Calculations on C hopping between interstitial positions in gallium sesquioxide (β-phase, q=0) with RPA+ on r²SCAN's orbitals (remark: this method missed its lab check) yield an energy barrier to migration along [0 1 0] of 1.84 eV. Calculations on He hopping between interstitial positions in moly disulfide (bulk 2H, q=0) with RPA+ on HSE06's orbitals (remark: The program warned of gap_may_close; this method missed its lab check) yield a hopping barrier within the (0 0 1) plane of 0.90 eV. Calculations on Ti migration by the interstitial mechanism in TiGeO4 (space group I-4m2) (charge: 4, path: the easiest) with HSE06 on a learned potential's paths yield an activation barrier for hopping of 2.05 eV. Calculations on Fe hopping between interstitial positions in carborundum (3C, q=+2) with CCSD(T) embedded in RPA+ (remark: At the highest saddle the closed shell isn't the lowest electronic state; If the spin changes on the way, to 4 unpaired electrons, the barrier in r2SCAN could be as low as 2.76 eV; If the spin changes on the way, to 4 unpaired electrons, the barrier in HSE06 could be as low as 2.55 eV; If the spin changes on the way, to 2 unpaired electrons, the barrier in r2SCAN in the smaller cell could be as low as 2.86 eV; this method missed its lab check) yield a migration energy E_m for 3D transport of 3.44 eV. With CCSD(T) embedded in RPA+, we obtain for Al migration by the interstitial mechanism in Si2N2O (orthorhombic, charge +1) (remark: this method missed its lab check) an energy barrier to migration along [0 0 1] of 0.62 eV. Calculations on Zn-vacancy-assisted migration of Zn-site Mg in cubic zinc monoselenide (space group F-43m) (zinc-blende, q=-2) with r²SCAN yield a migration barrier for 3D percolation of 1.34 eV and a max. E_TS over solute jumps of 0.72 eV. Calculations on vanadium hopping between interstitial positions in indium monophosphide (zinc-blende, q=+3, unpaired electrons: 2) with RPA+ on r²SCAN's orbitals (remark: The program warned of excitonic_instability at the lowest form or on the highest hop, so an electronic state may not be the lowest) yield a migration energy E_m for 3D transport of 1.23 eV. With r²SCAN on a learned potential's paths, we obtain for O vacancy (V_{O}) diffusion in ecandrewsite (zinc metatitanate) (ion charge: -2, path: the easiest) an activation barrier for hopping of 0.75 eV.